- ZrAuGa2 (#123): PET-OMAD-S (machine-learned potential) (remark: without LO-TO splitting) highest phonon wavenumber at q = 0 (without LO–TO splitting) 222 cm-1
- Cu2GaAlSe4 (I-4): WC cell volume per atom 22.0 Å³/atom